{"compound": "Ga19Na6N18", "space_group": "#156", "method": "r2SCAN, for the best-conducting or the mean polarisation", "lowest plasmon resonance energy (max-conductivity or avg. polarization) [eV]": 2.00}
{"compound": "Ru2Sc4LuLa", "space_group": "#8", "method": "r²SCAN", "remark": "the magnetic order is undecided", "largest local moment [Bohr magnetons]": 0.06, "spontaneous magnetization [T]": 0.02, "magnitude of the spin polarisation of the Fermi-level density of states [%]": 4, "E(lowest non-FM order) − E(FM) [meV per magnetic atom]": 0.4}
{"compound": "Mn4CsAs3", "space_group": "#123", "method": "r2SCAN+rVV10, averaged at 300 K", "direction-averaged hole mass [m₀]": 0.90}
{"compound": "RhRuZr4", "space_group": "#97", "method": "r²SCAN", "net spin moment [μB/atom]": 0.0}